Calculated properties

Q: What does r²SCAN molecular dynamics give for the recoil ejection of WF from the surface of clean W(110) surface after addition of 3.5 F/nm² (whole WF group kicked away from the surface along its normal, ligands shared with neighbours included, 10 W-W and 1 F-W surface bonds, W 1.57 Å below the topmost atom, 0.85 nm² slab cell at 0 K, single trajectory, 11.69 eV recoil)?
A: The normal kinetic energy of WF at 16.15 fs is 10.42 eV, the normal kinetic energy of WF at 33.42 fs is 8.71 eV, the normal kinetic energy of WF at 49.95 fs is 7.10 eV, the normal kinetic energy of WF at 72.26 fs is 4.79 eV, the normal kinetic energy of WF at 96.81 fs is 3.14 eV and the normal kinetic energy of WF at 131.26 fs is 1.73 eV.